- Ti2NAs (P6_3/mmc, no. 194), cell parameters taken from Ti2NP: r2SCAN meta-GGA resistivity at 300 K 22.3 μΩ cm